Calculated properties

When a (101)-oriented surface of CuAl2-type CrSb2 (8.5 Å film) is calculated with MACE-MPA-0 (machine-learned potential), the surface formation energy is 0.46 J m⁻². We ran DFT (PBEsol) on a (11-20)-oriented surface of Hg2SSe (P3m1, #156) (4.3 Å film) and found that its surface formation energy is 0.14 J m⁻². When a (110)-oriented surface of cubic AlAs (8.1 Å film) is calculated with MACE-MPA-0 (machine-learned potential), the surface formation energy is 0.65 J m⁻². When the (10-10) surface of hcp Ag (P63/mmc) (9.9 Å film) is calculated with SevenNet-l3i5 (machine-learned potential), the surface formation energy is 0.70 J m⁻². As measured, Ag (Fm-3m) has a mean surface energy of 1.14 J/m². We ran DFT (LDA) on a (11-20)-oriented surface of InAlP2 (R3m, #160) (9.9 Å film) and found that its surface formation energy is 0.87 J m⁻². We ran DFT (PBEsol) on a (11-20)-oriented surface of wurtzite ZnS (P6_3mc, #186) (5.7 Å film) and found that its surface formation energy is 0.51 J m⁻². We ran DFT (PBEsol) on a (11-20)-oriented surface of In2GaSb3 (P3m1, #156) (4.5 Å film) and found that its surface formation energy is 0.38 J m⁻². When a (100)-oriented surface of beta-Ga2O3 (12.1 Å film) is calculated with revPBE+D3(BJ), the surface formation energy is 0.94 J m⁻². We ran PBE+D3 on a (100)-oriented surface of In4GaP2As3 (Imm2, #44) (8.5 Å film) (remark: doubtful: it includes the strain energy of another functional's geometry) and found that its surface formation energy is 0.67 J m⁻². When a (11-20)-oriented surface of In2PSb (R3m, #160) (8.8 Å film) is calculated with DFT (PBEsol), the surface formation energy is 0.44 J m⁻². When a (010)-oriented surface of monoclinic Cu2GeS3 (5.7 Å film) is calculated with DFT (LDA) (remark: doubtful: it includes the strain energy of another functional's geometry), the surface formation energy is 0.59 J m⁻². When a (100)-oriented surface of In3AsSb2 (I-4m2, #119) (9.0 Å film) is calculated with WC (remark: doubtful: it includes the strain energy of another functional's geometry), the surface formation energy is 0.43 J m⁻².